First-principles data

Task: estimate the r²SCAN+rVV10 result for the reaction Si-H* + Ta(NMe2)5 → Si-NMe2* + TaH(NMe2)4 (ligand's swap with surface hydrogen) on Si(100)-(2×1):H (one H per dimer atom) (1.18 nm² cell) (remark: so low a frequency is only rough).
Answer: imaginary wavenumber of the transition state (lower limit) 98 cm⁻¹

Q: What does r²SCAN+rVV10 give for the reaction O-TaCl2(OH)2* + H2O → O-TaCl(OH)3* + HCl (co-reactant's ligand exchange; following O-H* + TaCl5 → O-TaCl4* + HCl and then O-TaCl4* + H2O → O-TaCl3(OH)* + HCl and then O-TaCl3(OH)* + H2O → O-TaCl2(OH)2* + HCl; the grafted Ta is bonded to one O and one OH of the surface) on α-cristobalite SiO₂(101) at a hydroxyl coverage of 4.9 nm⁻² (one OH per silanol Si) (1.63 nm² cell) (remark: the saddle may be that of another motion; so low a frequency is only rough)?
A: The imaginary wavenumber of the transition state (lower limit) is 42 cm⁻¹.